Calculated properties

formula; symmetry; theory; G-modulus [GPa]; Young's modulus (Y) [GPa]
scandium titanium nitride Sc5Ti3N8; R-3m, No. 166; r2SCAN+rVV10; 192; 458
praseodymium oxide Pr4O5; I4/m, No. 87; r²SCAN; 55; 144